Simulation summary

Q: What does HSE give for the Al interstitial (Al_i) in C-type Y2O3 (remark: a lower state may be missing; a charge may not be stable; the host's gap may be too narrow; this method missed its lab check)?
A: The charge-state transition level (2+/+) referenced to the VBM is 4.75 eV, the charge-state transition level (2+/+) under the CBM is 0.90 eV, the charge-state transition level (+/0) referenced to the VBM is 4.78 eV and the charge-state transition level (+/0) under the CBM is 0.87 eV.

Q: What does optB88-vdW//rev-vdW-DF2 give for SiO adsorbed on Mo(321) (remark: the same calculation in rev-vdW-DF2 missed its lab check on binding energies)?
A: The Gibbs adsorption energy within the harmonic approximation at 200 °C and 10 Pa is -3.08 eV, the Gibbs adsorption energy within the harmonic approximation at 300 °C and 10 Pa is -2.82 eV and the Gibbs adsorption energy within the harmonic approximation at 400 °C and 10 Pa is -2.57 eV.

Q: What does r2SCAN + Boltzmann transport with a constant mean free path give for hexagonal YRh5 [P6/mmm, No. 191] (relaxed using the r2SCAN functional) (remark: this method missed its lab check; the bands' parts of the mean Hall coefficient nearly cancel, so unequal scattering could change even its sign)?
A: The weak-field ordinary Hall coefficient at 295 K with the magnetic field along the a axis is 0.798 ×10⁻¹⁰ m³/C, the initial slope dρ_H/dB of the ordinary Hall resistivity at 295 K for B ∥ c (negative if electron-like) is 0.698 ×10⁻¹⁰ m³/C and the ordinary Hall coefficient R_0 in the weak-field limit at 295 K, averaged over directions (negative for electron-like carriers) is 0.764 ×10⁻¹⁰ m³/C.

Q: What does HSE give for HfO2:Nd (12.5 cat%) in the monoclinic P21/c phase with compensating V_O on 3.12% of sites (zero stress, one Hf28Nd4O62 special quasirandom structure (SQS))?
A: The orientationally averaged static dielectric constant, clamped cell is 17.6, the lowest principal static dielectric constant at constant strain is 15.3, the intermediate principal value of the clamped static dielectric tensor is 17.9 and the maximum principal value of the clamped static dielectric tensor (constant strain) is 19.5.

Task: estimate the HSE06 ΔSCF on r2SCAN+rVV10 geometries result for a Cl atom (no bond to the surface; accepting 2 H bonds from O) of reacted Si(nPr)Cl3 (split into C3H7Cl2Si (on O) and Cl (with no bond to the surface)) on amorphous Al2O3 with 7.2 OH per nm² (coverage 0.90 per nm²) (remark: not checked against measurements; one small patch, and a learned potential made the glass; the surface is metastable, as it has a lower form; other products may be lower).
Answer: core-level Cl 2p3/2 binding-energy shift (relative to Cl bonded to Si in gaseous Si(nPr)Cl3) -3.28 eV

Task: estimate the r2SCAN+rVV10 result for an unsupported (111) nanosheet comprising 5 cationic layers of m-Hf0.5Zr0.5O2 (P21/c) (Hf and Zr occupying alternate planes, -3% equibiaxial strain, adsorbate-free) (remark: not checked against measurements).
Answer: surface energy γ (mean of both faces, relative to the equally strained crystal) 1.5 J/m2, excess energy over the strain-free bulk monoclinic polymorph (P21/c) 512.0 meV per cation, bulk energy difference ΔE (equally strained parent crystal minus unstrained monoclinic P21/c) 67.9 meV per cation and magnitude of the vacuum-level offset between the two faces 0.04 eV

Q: What does r²SCAN give for polar orthorhombic (Pca21) ZrO2 with Ba on 3.12% of the cation sites and compensating vacancies on 1.56% of the O sites ((001) film at +2% biaxial strain, one quasi-random Zr31BaO63 cell, uniform polarization reversal with oxygen crossing the cation planes, through Pbcm) (remark: not checked against measurements)?
A: The ΔE_sw (switching barrier) is 152.8 meV per formula unit, the ΔE between final and initial polarization states, E_final − E_initial, with dopants kept on their original sites is 0.0 meV per formula unit and the c-axis spontaneous polarization, half the polarization change on switching is 69.9 μC cm⁻².

Q: What does GGA-PBEsol give for Bi-doped antipolar orthorhombic Pbca ZrO2 with 18.8% Bi on the cation sites and 4.69% charge-compensating O vacancies on the O sites (zero stress, one Zr26Bi6O61 special quasirandom structure (SQS)) (remark: not checked against measurements)?
A: The calculated band gap E_g (counting any defect levels) is 2.3 eV.

Task: estimate the r2SCAN on r2SCAN+rVV10 geometries result for an F atom (bonded to Ga of the surface; F-surface Ga 1.86 Å) of reacted NF3 (split into NO (with O from the slab, on O), F (on In and Zn) and 2 × F (on Ga)) on clean a-InGaZnO4 slab (surface coverage 0.86 nm⁻²) (remark: one small patch, and a learned potential made the glass; other products may be lower).
Answer: ground-state Bader charge of F -0.77 e, Bader charge of F with the core hole (hole charge included) -0.02 e and increase in the adsorbate's Bader electron population with the core hole (an overestimate of the charge transfer) 0.25

Task: estimate the ωB97M-V//ωB97X-D3(BJ) result for the gas-phase ion-pair formation e⁻ + AlMe2Cl → AlMe2⁺ + Cl⁻ + e⁻ (remark: not checked against measurements).
Answer: thermochemical onset at 0 K 7.78 eV

Q: What does r2SCAN+rVV10 give for Mo/Ir(111) (single adatom, B step, triangular microfacet) (remark: this method missed its lab check on barriers)?
A: The activation energy for adatom hopping on the upper terrace is 0.584 eV, the barrier for adatom descent by rolling over the step edge, from the upper-edge site is 0.573 eV, the Ehrlich–Schwöbel barrier via hopping (saddle-point energy at the step minus that on the terrace) is 0.170 eV, the descent saddle-point energy for the exchange mechanism, relative to the upper-edge adsorption site is 0.310 eV and the saddle-point energy for step descent by exchange relative to the terrace-diffusion saddle point is -0.093 eV.

Q: What does RPBE on r2SCAN+rVV10 geometries give for Ag single atom on pristine 1T-phase HfS2 monolayer, free-standing (remark: not checked against measurements; may not be converged)?
A: The permeation barrier across the sheet, referenced to the landing site is 3.36 eV.

Q: What does transition-state theory on ωB97M-V//r2SCAN+rVV10 give for H2O adsorbed on a full inhibitor layer of HCOOH (bound by HCOOH + OH* → CHO2* + H2O; 4.1 per nm²) on a-SiO2 (4.1 OH/nm²) (10 Pa gas pressure, 1.45 nm² cell) (remark: r2SCAN+rVV10 missed its lab check on layers' densities and losses; one patch of a glass that a learned potential made; the reference surface relaxed to a lower form; the slab has a lower form)?
A: The base-10 logarithm of the equilibrium fractional coverage of the intact adsorbate at 250 °C, without reactions is -6.1.

Task: estimate the r2SCAN+rVV10 result for the CsCl-type NiAl(110) / one sheet of 2H-MoS2 / CsCl-type NiAl(110) junction (listed bottom to top, matched 9:12:9 in surface cells, largest strain 1.7%, twist angles 14° then 14° between close-packed rows of neighbouring layers, using the sheet's zigzag rows) (remark: an idealized interface).
Answer: interlayer spacing (between the lower NiAl and the 2H-MoS2) 2.35 Å, shortest Al-S distance (between the lower NiAl and the 2H-MoS2) 2.45 Å and shortest Ni-S distance (between the lower NiAl and the 2H-MoS2) 2.22 Å

Task: estimate the r2SCAN+rVV10 result for Mo3 cluster adsorbed on clean InP(110) (putative ground state, reactive adsorption included) (remark: this method missed its lab check; may include a change of the surface itself; an atom lies within the surface; it reacts with the surface, and a lower structure may well be missing).
Answer: binding energy per atom relative to isolated adatoms (positive = bound) 0.97 eV, formation energy per atom with respect to bulk metal 1.57 eV and average binding energy per atom of the supported cluster, free-atom reference (positive = bound) 4.42 eV

Task: estimate the HSE result for Mn on W's site in 2H-WSe2 [P63/mmc] (remark: a charge may not be stable; this method missed its lab check).
Answer: lowest stable net charge -2 e

Task: estimate the HSE result for an H-occupied O vacancy in amorphous Ga-Zn oxide with Ga:Zn = 1:2 (mean of 3 sites, each with 4 Zn nearest neighbours) (remark: a learned potential made the glass; not checked against measurements; the RPA puts such levels lower in energy; some of its traps are shallow in r2SCAN, and may ionise in a larger cell).
Answer: charge-state transition level (+/−) under the CBM -0.50 eV and (+1/-1) charge transition level below the conduction band minimum, after any downhill hop in each charge state -0.50 eV

Q: What does ωB97M-V//ωB97X-D3(BJ) give for the gas-phase dissociative ionization e⁻ + Sn(SiMe3)Cl3 → Sn(SiMe3)Cl2 + Cl⁺ + 2 e⁻ (remark: not checked against measurements)?
A: The thermochemical onset at 0 K is 16.73 eV.

Task: estimate the LDA result for Nb-substituted orthorhombic Pca2_1 ZrO2 (Nb on 12.5% of cation sites) compensated by vacancies on 3.12% of cation sites (no applied stress, one quasirandom Zr27Nb4O64 supercell, lowest-energy route found for polarity inversion of 32 f.u., path unconstrained) (remark: not checked against measurements).
Answer: ΔE_sw (switching barrier) 30.6 meV per formula unit

Task: estimate the RPBE//rev-vdW-DF2 result for the ligand detachment step from Ru(C6H6)(chd)* to chd* + Ru(C6H6)* at the Ru(0001) surface (chd: 1,3-cyclohexadiene) (remark: the path may rise further; only an estimate, as no saddle converged; the reactant is unbound in this method, so this means little).
Answer: barrier height from the adsorbed reactant to the transition state 1.70 eV

Q: What does PBEsol on r2SCAN+rVV10 geometries give for (0001)-oriented wurtzite Al0.75Y0.25N between short-circuited tantalum-terminated TaN(111) electrodes (8 cation planes in the film, cation-ordered with zigzag chains of the minority species, lattice mismatch taken up by straining the rock-salt TaN, sharp-interface monodomain model) (remark: not checked against measurements; the electrode is strained by up to 7.8%; an electrode reconstructed)?
A: The normal component of the electric field within the film (negative if directed against the polarisation) is 2.1 MV/cm.

Task: estimate the LAK on r2SCAN geometries result for an O atom (bonded to 4 Zn at 1.86 to 2.08 Å) in a-InZnO (In:Zn = 1:3) (undefected host, quenched structure no. 1) (remark: such values missed their lab check; a learned potential made the glass).
Answer: ¹⁷O quadrupole coupling C_Q (eQV_zz/h) 2.60 MHz

Task: estimate the rev-vdW-DF2 result for the transition state for O diffusion into Al/Rh-terminated RhAl(110) (end states: most stable surface site and most stable subsurface site down to 2.15 Å, moving atom: the most weakly adsorbed of 4 O per cell (5.3 nm⁻²), others remain adsorbed).
Answer: magnitude of the largest host-atom displacement from all O in the simulation cell 0.87 Å and host deformation energy E_def (per cell, all O atoms combined) 1.78 eV

Task: estimate the r²SCAN result for interstitial N next to a Ge dopant on an Al site (N_i–Ge_Al) in wurtzite AlN [P63mc, No. 186] (most favourable atomic arrangement for each defect charge) (remark: not checked against measurements).
Answer: lowest eigenvalue of the elastic dipole tensor in charge state +1, with the Fermi level at the VBM (positive for lattice expansion) 10.5 eV, middle eigenvalue of the elastic dipole tensor, charge state +1, E_F at the valence band maximum (positive for lattice expansion) 13.2 eV and largest principal value of the elastic dipole tensor in charge state +1 with the Fermi level at the VBM (positive for lattice expansion) 23.5 eV